Calculated properties

optB88-vdW//rev-vdW-DF2 predicts that cyclo[CH<sub>2</sub>CH<sub>2</sub>CH<sub>2</sub>CH<sub>2</sub>CH]_ads → cyclo[CH<sub>2</sub>CH<sub>2</sub>CH<sub>2</sub>CHCH]_ads + H_ads at the tungsten (110) surface (remark: the same calculation in rev-vdW-DF2 missed its lab check) has an E<sub>TS</sub> − E<sub>IS</sub>, with the adsorbed reactant as initial state of 0.22 eV. optB88-vdW//rev-vdW-DF2 predicts that the surface reaction Al(C<sub>2</sub>H<sub>5</sub>)<sub>2</sub>_ads → Al(C<sub>2</sub>H<sub>5</sub>)_ads + C<sub>2</sub>H<sub>5</sub>_ads at the Al/Co-terminated (110) surface of CoAl (remark: this method puts whole depositions too far uphill) has a ΔE of reaction with adsorbates at infinite separation of -0.36 eV. harmonic transition-state theory on optB88-vdW//rev-vdW-DF2 predicts that the loss of one H atom from adsorbed RhH(PF<sub>3</sub>)<sub>3</sub> to the Al/Rh-terminated RhAl(110) surface, leaving Rh(PF<sub>3</sub>)<sub>3</sub>* and H* (remark: the same calculation in rev-vdW-DF2 missed its lab check on barriers) has a log₁₀ of the forward rate constant k<sub>f</sub> (s⁻¹) at 200 °C of 12.3, a log₁₀ of the forward rate constant k<sub>f</sub> (s⁻¹) at 300 °C of 12.4, a log₁₀ of the forward rate constant k<sub>f</sub> (s⁻¹) at 400 °C of 12.6 and a log10 of the reverse rate coefficient in s⁻¹ per surface site at 300 °C, for unit coverages of the reacting species of 10.6. transition-state theory on rev-vdW-DF2//r2SCAN+rVV10 predicts that the reaction Al(iBu)3 → Al(iBu)2* + iBu* (Al(iBu)3 = triisobutylaluminium) on clean Mo(110) (10 Pa gas pressure, 1.54 nm² cell) (remark: this method missed its lab check on sticking probabilities) has an activation energy for reaction out of the adsorbed state from the Arrhenius equation at 250 °C of 0.05 eV, a log10 of the forward rate constant from the adsorbed state (s⁻¹) at 250 °C of 12.7, a decadic logarithm of the reverse reaction rate constant, k in s⁻¹, at 250 °C of 5.2 and a decadic logarithm of the reaction probability per incident molecule at 250 °C of 0.0. r2SCAN+rVV10 gives oxygen substituting for nitrogen at the 180-degree domain wall on (21-30) in wurtzite AlN (IDB* with kinks 2.5 u.c. apart, migration step = shift of the existing kinks, q = +1, A<sub>wall</sub> = 123 Å² per defect) (remark: not checked against measurements) a pristine-wall migration barrier for the same area of wall of 1.518 eV. ωB97M-V/C-PCM//B3LYP-D4 gives the aqueous cleavage of the Sn-O bond of Sn(CH3)(OH)2-OSn(OH)2CH3 (a cluster model of a tin-oxo resist) by H2PO4⁻ (3 further explicit waters, etchant at 1 mol/L, a path on which the metal first binds the new group) (remark: this method missed its lab check; the vibrations don't confirm a saddle; includes the metal's uptake of water; the metal may hold too few waters; forms with a further bridge, which can be much lower, were left out) a Gibbs free energy of the first transition state (Sn-O bond formation) relative to the separated reactants at 25 °C of -11.8 kJ mol⁻¹. LAK on r2SCAN geometries gives a Zn atom (bonded to 4 O; 2.72 Å from the defect) at interstitial H (charge -1; as H on metal; nearest metals Zn at 1.6 Å, Zn at 1.9 Å, In at 2.5 Å, Zn at 2.7 Å and In at 2.8 Å) in a-InGaZnO<sub>4</sub> (cooling rate 3 K/ps) (remark: such values missed their lab check; a learned potential made the glass; usually not the lowest form at this charge; includes a lasting rearrangement of the glass) a ⁶⁷Zn NQCC (C_Q) of 11.9 MHz. transition-state theory on r2SCAN+rVV10 predicts that tetraisopropoxohafnium adsorbed on a full inhibitor layer of butanethiol (bound by BuSH → C4H9S* + ½ H2; 6.1 per nm²), less one molecule per cell, on clean Cu(111) (1.48 nm² periodic slab model) (remark: not checked against measurements; with estimated vibrations) has an Arrhenius E<sub>des</sub> for intact molecular desorption at 250 °C of 0.79 eV, a log10(A<sub>des</sub> / s⁻¹) for molecular desorption at 250 °C of 19.9, a decadic logarithm of the molecular desorption rate constant in s⁻¹ at 150 °C of 10.4 and a decadic logarithm of the molecular desorption rate constant in s⁻¹ at 250 °C of 12.2.